Calculated properties

Compound  Space group  Case  Method  Remark  Result
amorphous In-Ga-Zn oxide (In:Ga:Zn = 3:2:1)  -  defect-free, quenched sample 2  r2SCAN ΔSCF  such values missed their lab check; a learned potential made the glass  offset of the average oxygen 1s minus indium 3d binding-energy difference from the crystalline In<sub>2</sub>O<sub>3</sub> value 0.01 eV; shift in the mean binding-energy separation (O 1s minus Ga 2p) with respect to crystalline β-Ga<sub>2</sub>O<sub>3</sub> -0.33 eV; offset of the average oxygen 1s minus zinc 2p binding-energy difference from the crystalline ZnO value -0.39 eV
polar orthorhombic HfO<sub>2</sub> (space group Pca2_1) with 12.5% of the cations replaced by Ga and 12.5% by Ta  -  cell and ions relaxed to zero stress, single Hf<sub>24</sub>Ga<sub>4</sub>Ta<sub>4</sub>O<sub>64</sub> SQS cell  DFT-PBEsol  not checked against measurements; uncertain, as one strain is very soft  VRH bulk modulus 174 GPa; arithmetic mean of the Voigt and Reuss shear moduli 93 GPa
amorphous mixed oxide of indium, gallium and zinc in the atomic proportions 5:1:6  -  O atom (of a hydroxyl; neighbours Zn at 2.05 Å (which has 4 O), In at 2.15 Å (4 O), Zn at 2.24 Å (5 O); H at 0.974 Å; 0.97 Å from the defect) at interstitial H (charge -1; as a hydroxyl; nearest metals Zn at 2.4 Å, Zn at 2.5 Å, In at 2.5 Å, Zn at 2.5 Å and In at 2.9 Å)  LAK on r2SCAN geometries  such values missed their lab check; a learned potential made the glass; metals trap two of the electrons, and in HSE06 such forms are almost never as stable as charge +1; includes a lasting rearrangement of the glass; the sign means little, as η is near 1  NQCC C_Q for ¹⁷O 6.04 MHz; η (EFG) 0.97
an extra Ru atom in amorphous Ta2O5  -  charge +4, mean over cells' lowest sites  DFT (r2SCAN)  a learned potential made the glass  Bader charge of Ru 1.85 e; total magnetisation 2 Bohr magnetons
β-Si<sub>3</sub>N<sub>4</sub>  P6<sub>3</sub>/m, #176  titanium–carbon complex (TiSi–CSi), charge 0, Cs symmetry, local vibrational mode: the highest of 2, in a phonon gap  DFT (r2SCAN)  its lab check passed, but had no case like this; may lie within the host's longitudinal optical band  harmonic frequency ω 763 cm⁻¹; harmonic frequency with ¹³C substituted for ¹²C at the defect C atom 755 cm⁻¹; harmonic frequency ω with nitrogen-15 substituted for one nitrogen-14 atom at a distance of 1.47 Å from the defect's carbon 758 cm⁻¹
wurtzite GaN containing 16.7 at.% lutetium relative to total cations  -  (0001)-oriented film at -1% biaxial strain, single Ga<sub>40</sub>Lu<sub>8</sub>N<sub>48</sub> special quasirandom structure, lowest unconstrained polarization-switching path found for 48 formula units  DFT-PBEsol  not checked against measurements  transition-state energy for polarization switching, relative to the initial polar state 97.4 meV per formula unit
freestanding MgO thin film with (100) surfaces and 8 cation layers derived from the Fm-3m rocksalt structure  -  2×2 supercell, 2 HCl adsorbed on each surface per 35 Å² cell  r2SCAN on r2SCAN+rVV10 geometries  not checked against measurements  E<sub>surf</sub> (mean of both faces, relative to the crystal and free HCl at 0 K) 0.37 J m⁻²; energy relative to the bulk rock salt (Fm-3m) phase and free HCl at 0 K 50.2 meV per cation; average adsorption energy E<sub>ads</sub> per HCl molecule, referenced to the clean slab (negative if favourable) -0.799 eV
Si-I  -  selenium substitutional (SeSi), charge +1, spin 1/2, about Td symmetry, nucleus: Si with 4 Si at 2.36 Å, 5.83 Å from the atom with the most spin, mean of 12 alike  PBEsol on HSE06 geometries  the isotropic part lacks core polarization  Fermi-contact hyperfine coupling a for silicon-29 -13.9 MHz; anisotropic HF interaction constant b for ²⁹Si (defined by A∥ = a + 2b) -0.37 MHz
gas-phase reaction SeCl(OiPr) → SeCl + OiPr  -  -  PBE0-D3(BJ)  not checked against measurements  bond dissociation energy at 298 K (as an enthalpy) 226.4 kJ/mol; reaction entropy at 298 K and 1 bar 162 J/(mol K)
c-BN  -  arsenic substituting for boron (AsB), net charge +1, 1 unpaired e⁻, 1E20 defects/cc, free-carrier scattering omitted  PBEsol (partly with r2SCAN force constants) + T-matrix and Boltzmann transport  the same calculation in r2SCAN missed its lab check on dopants that give free carriers; leaves out scattering by the defect's spin or reorientation; from a small supercell, whose images affect the defect strongly  κ<sub>L</sub> (300 K, defect mass perturbation only) 362 W/m-K
CH<sub>3</sub>CH<sub>2</sub>CH<sub>3</sub>_ads on rhodium (211)  -  -  rev-vdW-DF2  -  C–C bond length in the adsorbate 1.53 Å
EtNH2 adsorbed on fluorinated monoclinic HfO2(-111), with 18.3 F per nm²  -  molecular adsorbate, areal density 0.76 nm⁻²  HSE06-D3//r2SCAN+rVV10  not checked against measurements; the surface is metastable, as it has a lower form; a bond of the surface opens  adsorption energy, negative when adsorption is favourable -1.72 eV
bare (010) surface of NiSi (space group Pnma, b < a and b < c)  -  surface Si atom (bonded to 4 Ni and Si, and to O of the adsorbate; 0.1 Å above the adsorbate-free surface's top heavy atom; one of 2 alike) beside intact adsorbed O3, surface coverage 0.89 nm⁻²  r2SCAN ΔSCF on r2SCAN+rVV10 geometries  its lab check passed, but had no case like this; the thin slab distorts; the surface is metastable, as it has a lower form; at best metastable, as a reacted form is lower  Fermi-referenced Si 2p3/2 XPS binding energy calibrated to a single measured peak 99.69 eV; ΔBE(Si 2p3/2) vs. the substrate peak 0.12 eV; Si 2p3/2 XPS shift due to initial-state effects, measured from the substrate's own peak -0.06 eV; final-state relaxation term in BE(Si 2p3/2) − BE(substrate Si 2p3/2) 0.18 eV
Ge(100)-(2×1):Cl with one Cl per dimer atom  -  etch step (*Ge)2(*GeCl)GeCl + H2O(g) → (*Ge)2(*GeCl)Ge(OH) + HCl(g) (H2O replacing Cl), computational cell spanning 1.28 nm² in the surface plane  HSE06-D3(BJ)//r2SCAN+rVV10  not checked against measurements  adsorption energy ΔE<sub>ads</sub> of the unreacted species (more negative = more strongly bound) -0.50 eV; E<sub>rxn</sub> (non-interacting products minus non-interacting reactants) 0.65 eV; reaction energy ΔE<sub>r</sub> (free reactants to adsorbed products, desorption excluded) 0.37 eV; energy required to desorb the volatile reaction product 0.28 eV
clean (111) surface of platinum  -  Mo atom (in ClMoO2; bonded to 2 O and Cl, and to 2 Pt of the surface) of the adsorbed product of the step MoO2Cl2 → MoO2Cl* + Cl*, surface coverage 0.94 nm⁻²  RPBE ΔSCF on r2SCAN+rVV10 geometries  not checked against measurements; the program warned about the relaxation's electronic state; the product may have lower forms; less sure for a transition metal in a compound  Mo 3d5/2 XPS chemical shift vs. Mo bonded to 2 O and 2 Cl in MoO<sub>2</sub>Cl<sub>2</sub> vapor with the adsorbate-free surface's work function added -3.93 eV
hafnon (HfSiO<sub>4</sub>)  -  copper substituting for hafnium (CuHf), lowest-energy configuration for each charge state  DD-r2SCAN  the supercell may bias an open shell's anisotropy; not checked against measurements  ∂E^f/∂ε<sub>biax</sub>, (001) plane, tensile ε > 0, q = -1, E<sub>F</sub> = VBM 154 meV/%; lowest slope of formation energy vs. tensile strain among defect orientations, uniaxial stress along [100], charge -1, Fermi level at the valence band maximum 67 meV/%; maximum strain derivative of the defect formation energy over orientations, uniaxial tension along [100], charge state -1, Fermi level at the VBM 80 meV/%
amorphous Ga2O3  -  Ga atom (bonded to 5 O at 1.85 to 2.24 Å), defect-free, quenched sample 4  LAK on r2SCAN geometries  such values missed their lab check; a learned potential made the glass  quadrupole interaction constant C_Q of the ⁷¹Ga nucleus 14.4 MHz
electron-impact dissociative attachment of AlOCl<sub>2</sub> gas forming AlOCl and Cl⁻  -  -  CCSD(T)//ωB97X-D3(BJ)  not checked against measurements  thermodynamic energy threshold E<sub>thr</sub> at 0 K -0.35 eV
Ru(chd)(CO)3 adsorbed on Ru/Si-terminated CsCl-type RuSi(110)  -  chd: 1,3-cyclohexadiene  optB88-vdW//rev-vdW-DF2  the same calculation in rev-vdW-DF2 missed its lab check  surface binding energy of the adsorbate, E<sub>b</sub> (negative if bound) -0.72 eV; formation energy referenced to solid Ru and gas-phase CH<sub>4</sub>, H<sub>2</sub>O and H<sub>2</sub> 10.97 eV
gaseous HfEt  -  name: ethylhafnium  ωB97M-V//ωB97X-D3(BJ)  not checked against measurements; more diffuse functions might bind the anion more; the ion is at best metastable  EA (adiabatic) -0.04 eV; E(neutral) − E(anion) at the anion's equilibrium geometry -0.01 eV
a-Si<sub>2</sub>N<sub>2</sub>O  -  reaction Si-N + HBr → Si-Br + H-N of one molecule with one Si-N bond, at one 1.87 Å bond picked for a low product, with the attacked Si bonded to 1 O and 3 N, and the leaving N to 3 Si at angles of 89° and 153° to the bond, with the molecule beside it, before it reacts  r2SCAN+rVV10  a learned potential made the glass  Si(attacked)–N(leaving) distance 1.88 Å; Si–Br distance (attacked atom to the molecule's Br) 3.73 Å; r(Br_mol···H_transferred) 1.43 Å; distance d(N–H) between the leaving and transferred atoms 3.64 Å
gas-phase negative-ion formation process ScH + e⁻ → H⁻ + Sc  -  -  PBE0-D3(BJ)//ωB97X-D3(BJ)  not checked against measurements; a ground state's spin is unsure  thermodynamic energy threshold E<sub>thr</sub> at 0 K 1.72 eV
O2 adsorbed on Al/Sc-terminated Al3Sc(111)  -  -  r2SCAN+rVV10//rev-vdW-DF2  the same calculation in rev-vdW-DF2 missed its lab check; some starts fell apart, so it may be short-lived  surface binding energy of the adsorbate, E<sub>b</sub> (negative if bound) -3.62 eV; formation energy with H<sub>2</sub>O(g) and H<sub>2</sub>(g) as reference states 1.35 eV
cubic CdTe  F-43m, #216  Na interstitial at the (111) ISF, net charge +1 e  DFT (r2SCAN)  not checked against measurements  minimum segregation energy over sites in the planar fault, for the side of the polar fault on which the defect has the lower energy, negative if bound to the fault -0.162 eV